1. F-43m InSb host with germanium incorporated at 3.12% of the antimony lattice positions (4.5×10²⁰ cm⁻³), periodic impurity array (q = 0), undoped r2SCAN+rVV10 latt. params., w/o SOC: r2SCAN (remark: not checked against measurements) number of free holes per dopant 1
2. 16-formula-unit anatase TiO2 cell containing 1 W_Ti and 2 N_O, configuration: lowest-energy found, stress: none, space group: Pm: r²SCAN+rVV10 (remark: not checked against measurements) share of O in the valence band edge 0.56, share of N in the valence band edge 0.32, share of W in the valence band edge 0.09, share of Ti in the conduction band edge 0.94
3. interstitial Ga in amorphous ZrO2, charge q = +3, average of all cells: PBEsol on r²SCAN geometries (remark: not checked against measurements; a learned potential made the glass) barrier to migrate 10 Å from its lowest site 3.27 eV
4. SiO2/Si(001) (model 3), Si dangling bond (backed by three Si, a centre of the Pb family) with added CH3 near the interface, depth in Si = 0.9 Å, relative to interface 1: HSE06 (remark: one site in one model; its depth differs with its charge) net spin moment (charge state 0) 0.00 μB